Formula	Case	Functional	Remark	Energy of the transition state less that on the clean surface, both relative to the gas [eV]
reaction Mo((CH3)3CN)2(N(CH3)2)2* → Mo(CH3C(CH2)(CH3)N)((CH3)3CN)(N(CH3)2)2* + H* on Mo(321) precovered with 5.4 Al per nm²	lateral cell area: 1.67 nm²	optB88-vdW//rev-vdW-DF2	the same calculation in rev-vdW-DF2 missed its lab check on clean surfaces' barriers; the clean surface was searched harder than the layer	1.80
reaction Ru(EtCp)(dmpd)* → Ru(EtCp)* + dmpd* on Ru(0001) precovered with 1.3 (EtCp) per nm²	1.59 nm² cell, dmpd: 2,4-dimethylpentadienyl	r2SCAN+rVV10//rev-vdW-DF2	the same calculation in rev-vdW-DF2 missed its lab check on clean surfaces' barriers; only an estimate, as no saddle converged; the clean surface's value is doubtful; it binds differently on the clean surface	1.89